First-principles data

PBE run on Ru3CoYLa [P-3m1, #164], (0001) surface plane, spin-unpolarized finished: surface energy per unit area = 1.0 J m-2
r2SCAN+rVV10 run on AgNbOF4 [C2] finished: density = 4.99 g/cm3, cohesive energy of the solid = 5.03 eV atom⁻¹
VASP (PBEsol with hybrid band edges) run on zinc-doped CuInSe2 with a dopant concentration of 10^17.2 cm⁻³, grown at 850 °C with anion and copper shares of 1 and 1 respectively finished: log10 of the p-type carrier density in 1/cm³ = 17.73, acceptor depth = 0.0386 eV, μ − μ_sat = -1.05 eV
PBE run on BaMo3P3 [P63/m] finished: average volume per atom = 22 Å3/atom
PBEsol run on equimolar H/OLi/SH monolayer on the silicon face of cubic SiC(111) under a strain of −0.5% (remark: counted from the hydrogen-terminated face) finished: change in surface stress (Δf) = -0.140 N/m
r2SCAN+rVV10 run on Ti2N2Se [P-3m1, #164], spin-unpolarized finished: density = 5.29 g/cm3, cohesive energy of the solid = 5.99 eV atom⁻¹, electronic density of states at the Fermi level N(EF) = 0.125 per eV per atom
r2SCAN run on lanthanum fluoride (LaF3) [P63/mmc, #194], (10-10) surface plane finished: surface energy per unit area = 0.6 J m-2
HSE06 run on NiK2As2 [Cmcm, #63] finished: calculated minimum direct energy gap = 1.40 eV
r2SCAN run on Sn2Cu2Ni2K [R-3m, #166], (0001) surface plane finished: surface energy per unit area = 0.4 J m-2
r2SCAN run on CsZr2Te3 [P-6m2], (0001) surface, another cut finished: surface energy per unit area = 0.6 J m-2
HSE (25% exact exchange in Si, 33% in Ge) defect energies with mass action run on annealed B-doped Si (B content 10^20.4 cm⁻³, growth temperature 1200 °C, hydrogen pressure during growth 10^−4 bar, annealing temperature 600 °C) finished: log10 of the p-type carrier density in 1/cm³ = 20.40, base-10 logarithm of the compensating charge per cubic centimeter = 12.76, μ − μ_sat = 0.420 eV
PBE run on IrZr2 [I4/mcm, #140] finished: net magnetic moment μ = 0.0 Bohr magnetons per atom
r2SCAN run on NiSc3C4 [Immm, #71] finished: average volume per atom = 11 Å3/atom
r2SCAN run on LuBi3As4O16 [P-4m2, #115] finished: formation energy from the elements = -1.7 eV atom⁻¹
r2SCAN+rVV10 run on TlBi(AsO4)2 [C2] finished: formation energy from the elements = -1.3 eV atom⁻¹
r2SCAN run on TlLaO2 [R-3m] finished: density = 8.08 g/cm3, E_compound − E_competing phases = 110 meV per atom, cohesive energy of the solid = 5.36 eV atom⁻¹
G0W0 from r2SCAN, before the exciton run on LuKO2 [R-3m, #166] finished: calculated Eg (G0W0, no excitonic correction) = 6.17 eV
HSE (33% exact exchange) defect energies in mass action run on GaAs, doped with 10^19.9 cm⁻³ Be, grown at 1000 °C with anion share 0.5 and 10^−3.5 bar of hydrogen, annealed at 350 °C finished: log10 of the p-type carrier density in 1/cm³ = 19.90, base-10 logarithm of the compensating charge per cubic centimeter = 17.04, μ − μ_sat = -0.200 eV
PBE run on 1H-AlCaSi, (0001) surface plane finished: surface energy per unit area = 0.9 J m-2
r2SCAN run on PdBaP [P213, #198] finished: density = 6.35 g/cm3, E_compound − E_competing phases = -80 meV per atom, cohesive energy of the solid = 4.28 eV atom⁻¹, electronic density of states at the Fermi level N(EF) = 0.31 per eV per atom
r2SCAN+rVV10 run on PdFe2Sb2Te4 [P21/c, #14] finished: formation energy from the elements = -0.1 eV atom⁻¹
r2SCAN+rVV10 run on thallium tetrachlorogallate (TlGaCl4) [I-42m, #121] finished: conduction-band density of states effective mass = 9.20 m0, electron effective mass in the lightest direction = 2.46 m0, electron effective mass in the heaviest direction = 3.17 m0, splitting between the lowest and next conduction bands at the conduction band minimum = 1.03 eV, hole density-of-states effective mass = 1.31 m0, lowest hole effective mass in any crystal direction = 0.72 m0
Our DFT code (PBEsol) run on HfO2: polar orthorhombic HfO2 with 1 N, 1 Ti and 1 H added, and 1 Hf and 2 O removed, in charge state +2, structure 110c19 finished: E − E_start = -0.74 eV
r2SCAN+rVV10 run on SrSnS2 [P21/c] finished: density = 4.32 g/cm3, E_compound − E_competing phases = -7 meV per atom, cohesive energy of the solid = 4.40 eV atom⁻¹